Simulation summary

* bare Si(001)-2×1, band of the Si-H stretch of SiH bonded to three Si (one mode per cell) at the reacting site after the step SnH4(g) → SnH3* + H* (at the two atoms of one dimer (bare Si and bare Si)), in-plane cell area of 2.4 nm²: rev-vdW-DF2 (remark: the product may have lower forms) mean length of the stretching bonds 1.506 Å
* hydroxylated α-cristobalite SiO2(101) (single silanols, 4.9 OH/nm²), band of the symmetric Si-O stretch of O bonded to two Si (mixed with the symmetric Si-C stretch of CH3 bonded to Si; rock of CH3 bonded to Si; one mode per cell) at the reacting site after the step O-H* + SiMe2(NMe2)2 → O-SiMe2(NMe2)* + HNMe2, in-plane cell area of 1.6 nm²: r2SCAN+rVV10 (remark: the product may have lower forms) mean length of the stretching bonds 1.625 Å, Cartesian force constant between the bond's two atoms (along the bond) 25.6 eV/Å²